Computed values

| crystal | case | method | remark | result |
|---|---|---|---|---|
| amorphous SiO2 with 4.1 OH per nm² | reaction O-H* + AlCl3 → O-AlCl2* + HCl, 1.45 nm² cell | optB88-vdW//r²SCAN+rVV10 | not checked against measurements; one patch of a glass that a learned potential made; the slab has a lower form | reaction energy before product desorption, relative to the separated reactants -1.12 eV; ΔE$_{rxn}$ (separated reactants → separated products) -0.81 eV; desorption energy of the gaseous by-product 0.31 eV |
| Cl-substituted Σ5 (310)[001] STGB (Ni site) of CsCl-type NiAl | number of solute atoms per unit GB area = 1.29 nm⁻² | RPBE | not checked against measurements | E$_{seg}$ at the most stable site vs. the same site type in bulk NiAl (negative if bound) -1.64 eV |
| Ga dangling bond (backed by two As and one O) with Si in place of the Ga near the interface of Al2O3 on cation-terminated In0.5Ga0.5As(001) | 0.4 Å inside In$_{0.5}$Ga$_{0.5}$As from interface 1, the cation-terminated top In$_{0.5}$Ga$_{0.5}$As (001) surface capped by Al$_{2}$O$_{3}$ | TASK | one site in one model; the defect moves or rebonds away from this site; the same calculation in HSE06 missed its lab check | thermodynamic charge transition level ε(+2/+1) referenced to the In$_{0.5}$Ga$_{0.5}$As valence band maximum 0.02 eV; thermodynamic charge transition level ε(+1/0) referenced to the In$_{0.5}$Ga$_{0.5}$As valence band maximum 0.32 eV |
| Si dangling bond (backed by two Si and one O) with added H near the interface of La-doped HfO2/SiO2 on Si(001) | 0.5 Å below the upper SiO$_{2}$/Si(001) interface (interface 1), in the Si | hybrid DFT (HSE06) | one site in one model | net spin moment, q = 0 0.00 Bohr magnetons |